Calculated properties

According to BEEF-vdW, a neutral antimony-site vacancy (5-fold site) in Ca<sub>2</sub>Rh<sub>4</sub>InSb<sub>3</sub> (space group P-4m2) (calculated in a cell of 30 atoms) has a DOS within ~0.4 eV of E<sub>F</sub> of 0.588 states/eV per atom.
According to HSE12, the (100) facet of AgHg<sub>2</sub>BSe<sub>4</sub> (space group I-4) (14.4 Å thin film) has a calculated smallest valence-to-conduction band gap at the same k-point of 1.338 eV.
At the HSE06 hybrid DFT level, an arsenic substitutional on bismuth in Sr<sub>3</sub>Bi<sub>2</sub> (tristrontium dibismuthide) (space group P-3m1) (1/12 substitution) shows a calculated maximum gap around the Fermi energy of 0.747 eV and a calculated E<sub>gap</sub> (HOMO-LUMO) of 0.747 eV.
At the r2SCAN meta-GGA level, the (101) facet of Hf<sub>4</sub>CuZn (space group P4/mcc) (7.9 Å thin film) shows an E<sub>surf</sub> of 1.9 J/m².
According to HSE06 hybrid DFT, SnGe2 (space group I-4m2) has a calculated energy gap of 0.0 eV.
At the r2SCAN+rVV10 level, CuI<sub>2</sub>O<sub>6</sub> (space group P2<sub>1</sub>/m) shows a maximum local spin moment of 0.702 μB.
According to r2SCAN+SOC, the (100) surface of CaZrIr2Al (space group I-4m2) (4.2 Å film) (remark: doubtful) has a DOS within ~0.2 eV of E<sub>F</sub> of 0.658 states/eV per atom.
At the HSE06 hybrid DFT level, a Fe_Ni center in double perovskite La₂NiRuO₆ (1 out of 4) shows a calculated maximum gap around the Fermi energy of 0.519 eV, a calculated E<sub>gap</sub> (HOMO-LUMO) of 0.519 eV, a net spin magnetization integrated over the cell of 18 μB and a maximum local spin moment of 4.101 μB.